| Formula | Symmetry | Functional | Remark | Result |
|---|---|---|---|---|
| MgCo5 | P-62m | LDA | - | density of states within about 0.2 eV of the Fermi energy 1.090 states/eV per atom; spin polarisation in the vicinity of the Fermi level -63.77 %; highest spin moment of any atom 1.434 Bohr magnetons |
| Sr2AlO4 | I4/mmm | HSE06 | doubtful: the average over energy may be far from the value at the Fermi level itself, and can even change the other way | density of states within about 0.2 eV of the Fermi energy 0.665 states/eV per atom |